A Sb-for-Al substitution in rhombohedral lanthanum aluminate (lowest-energy configuration for each charge state) was studied in DFT-HSE06 (remark: rough, as the host's stress is far from linear; it may have changed its form; not checked against measurements), where its ΔE^f (q = 0, σ ∥ [100], ε = -1%) equals 131 meV and its ΔE^f (q = 0, σ ∥ [100], ε = +1%) equals -177 meV.